Calculated properties

CSi2O6 [C2] | vdW-DF-C09 | wavenumber of the lowest-lying optical phonon at the Brillouin zone centre (negative if imaginary) 134.9 cm⁻¹
tetragonal ordered Mg0.5Zn0.5O [P-4m2], (001) biaxial strain, ε = -0.75% | DFT-r2SCAN | wavenumber of the lowest-lying optical phonon at the Brillouin zone centre (negative if imaginary) 184.1 cm⁻¹ | direction-averaged optical dielectric constant 3.438
Li2S [Fm-3m] | DFT (LDA) | wavenumber of the lowest-lying optical phonon at the Brillouin zone centre (negative if imaginary) 355.7 cm⁻¹
monoclinic SnZnTe2 [Cm] | MACE-MPA-0 (machine-learned potential) | wavenumber of the lowest-lying optical phonon at the Brillouin zone centre (negative if imaginary) 50.59 cm⁻¹
SnSiO4 [P2] | DFT-r2SCAN | wavenumber of the lowest-lying optical phonon at the Brillouin zone centre (negative if imaginary) 64.71 cm⁻¹ | direction-averaged optical dielectric constant 2.979 | directionally averaged long-wavelength refractive index 1.726
fluorite-type CoSi2 [Fm-3m] | DFT-PBEsol | wavenumber of the lowest-lying optical phonon at the Brillouin zone centre (negative if imaginary) 340.6 cm⁻¹
tetragonal Fe13Mn3 [P4/mmm] | MEAM (force field) | wavenumber of the lowest-lying optical phonon at the Brillouin zone centre (negative if imaginary) 103.0 cm⁻¹
cubic Ba2TiRuO6 [Fm-3m] | MACE-MPA-0 (machine-learned potential) | wavenumber of the lowest-lying optical phonon at the Brillouin zone centre (negative if imaginary) 124.5 cm⁻¹